Simulation summary

CaAu₂(SO₄)₄ [C2/m, No. 12]; r²SCAN; mean Bader basin volume (Ca): 12.4 Å³; mean Bader basin volume (Au): 19.3 Å³; mean Bader basin volume (S): 3.6 Å³; mean Bader basin volume (O): 15.0 Å³
lanthanum niobium antimonide La₃NbSb₅ [P6₃/mcm, No. 193]; r2SCAN+rVV10; mean Bader basin volume (La): 22.7 Å³; mean Bader basin volume (Nb): 17.1 Å³; mean Bader basin volume (Sb): 32.7 Å³
LaMgGeH [P4/nmm, No. 129]; r²SCAN; mean Bader basin volume (La): 22.3 Å³; mean Bader basin volume (Mg): 6.9 Å³; mean Bader basin volume (Ge): 38.5 Å³; mean Bader basin volume (H): 8.3 Å³
Ti5Ir6Zn [Immm]; r²SCAN; mean Bader basin volume (Ti): 8.8 Å³; mean Bader basin volume (Ir): 20.2 Å³; mean Bader basin volume (Zn): 10.5 Å³
Fe-Zn-Ga compound Fe₅ZnGa₂ [I4/mmm, No. 139]; r²SCAN; mean Bader basin volume (Fe): 12.1 Å³; mean Bader basin volume (Zn): 12.3 Å³; mean Bader basin volume (Ga): 13.5 Å³
AlPTe₄ [P-42c, No. 112]; r2SCAN+rVV10; mean Bader basin volume (Al): 7.8 Å³; mean Bader basin volume (P): 21.2 Å³; mean Bader basin volume (Te): 44.4 Å³
scandium tantalum niobium carbide Sc₃Ta₂NbC₆ [C2/m, No. 12]; r²SCAN; mean Bader basin volume (Sc): 8.9 Å³; mean Bader basin volume (Ta): 10.9 Å³; mean Bader basin volume (Nb): 10.8 Å³; mean Bader basin volume (C): 13.5 Å³
TiCrGe [P-62m]; r²SCAN; mean Bader basin volume (Ti): 11.2 Å³; mean Bader basin volume (Cr): 13.4 Å³; mean Bader basin volume (Ge): 20.6 Å³